r2SCAN meta-GGA run on CaMgSi in P4/nmm finished: energy of formation = -0.5 eV per atom
r2SCAN meta-GGA run on TaRuPdPt intermetallic in Pmmm, orthorhombic finished: mean Bader charge (Ta) = 1.62 e, mean Bader charge (Ru) = -0.30 e, mean Bader charge (Pd) = -0.42 e, mean Bader charge (Pt) = -0.90 e
r2SCAN shifted to the HSE06 gap run on AgZnPS4 in I-4, tetragonal finished: refractive index at long wavelengths = 2.31, electronic permittivity = 5.33, refractive index at 589 nm = 2.41, birefringence at long wavelengths = 0.054, birefringence at 589 nm = 0.050, Abbe number = 18
r2SCAN+rVV10 run on AgSeO3 in P21/m, monoclinic finished: field gradient Vzz (Ag) = -3.77 ×10²¹ V/m², field gradient's asymmetry (Ag) = 0.38, field gradient Vzz (Se) = -20.1 ×10²¹ V/m², field gradient's asymmetry (Se) = 0.04
r2SCAN meta-GGA run on RbMnRu2O8 (rubidium manganese ruthenium oxide) in P-1, triclinic finished: net moment = 0.0 μB per atom
r2SCAN meta-GGA run on Li6Po2Se in I4/mmm, tetragonal finished: distance to the next valence band = 0.00 eV
r2SCAN meta-GGA run on Bi2(SeO4)(TeO3)2 in C2/c, monoclinic finished: elastic constant (C11) = 66.0 GPa, elastic constant (C12) = 22.4 GPa, elastic constant (C13) = 30.1 GPa, elastic constant (C22) = 46.4 GPa, elastic constant (C23) = 13.5 GPa, elastic constant (C33) = 101 GPa
r2SCAN meta-GGA run on Ni8Si2As in Immm finished: field gradient Vzz (Si) = -0.63 ×10²¹ V/m², field gradient's asymmetry (Si) = 0.70, field gradient Vzz (As) = -2.91 ×10²¹ V/m², field gradient's asymmetry (As) = 0.83, quadrupole coupling size (As) = 21.8 MHz, highest NQR line (As) = 12.1 MHz
r2SCAN meta-GGA run on DyRu2SiC in Cmcm, 99Ru Mössbauer spectrum finished: isomer shift against Ru metal (Ru) = -0.11 mm/s, quadrupole coupling (Ru) = -0.65 mm/s, field gradient Vzz (Ru) = -8.37 ×10²¹ V/m², field gradient's asymmetry (Ru) = 0.50
r2SCAN+rVV10 run on RaHCl3 in P21/c, monoclinic finished: energy above hull = 43 meV/atom, cohesive energy = 3.58 eV/atom, density = 4.06 g/cm³, formation energy with spin-orbit coupling = -1.990 eV/atom
HSE06 hybrid DFT run on TlReBr6 (thallium rhenium bromide) in C2/c, monoclinic finished: theoretical band gap = 0.0 eV
r2SCAN+rVV10 run on terbium sesquitelluride in Fddd, orthorhombic finished: distance to the next valence band = 0.00 eV